Simulation summary

We ran BEEF-vdW, on RPBE's structures on the (101) surface of Pt2GaSi (Pmn21) (slab: large) and found that its O adsorption energy (BEEF-vdW) is -0.36 eV, its ΔE_CO* (BEEF-vdW) is -0.57 eV and its ΔE_O* − ΔE_CO* (BEEF-vdW) is 0.21 eV.

When a La2 Pb1 Sb2 Te3(010) slab (No. 63) is calculated with BEEF-vdW, on RPBE's structures, the O adsorption energy (BEEF-vdW) is 0.60 eV.

When a B12 Cd2 Hf2 Sc5(0001) slab (No. 164) (slab: large) is calculated with BEEF-vdW, on RPBE's structures, the O adsorption energy (BEEF-vdW) is 0.91 eV.

We ran BEEF-vdW, on RPBE's structures on the (001) surface of Pd3Au7 (C2/m) (slab: large) and found that its O adsorption energy (BEEF-vdW) is 2.41 eV, its ΔE_OOH* (BEEF-vdW) is 3.97 eV and its ΔE_O* − ΔE_OOH* (BEEF-vdW) is -1.55 eV.

When a Mg1 Pt4 Sn7(111) slab (No. 215) (slab: large) is calculated with BEEF-vdW, on RPBE's structures, the O adsorption energy (BEEF-vdW) is 0.40 eV, the ΔE_CO* (BEEF-vdW) is -0.58 eV and the ΔE_O* − ΔE_CO* (BEEF-vdW) is 0.98 eV.

We ran BEEF-vdW, on RPBE's structures on a Co1 Ni2(110) slab (No. 71) and found that its O adsorption energy (BEEF-vdW) is 0.03 eV.

When a 1T-VSe2(0001) slab (slab: large) is calculated with BEEF-vdW, on RPBE's structures, the O adsorption energy (BEEF-vdW) is 1.35 eV, the ΔE_OOH* (BEEF-vdW) is 4.25 eV and the ΔE_O* − ΔE_OOH* (BEEF-vdW) is -2.90 eV.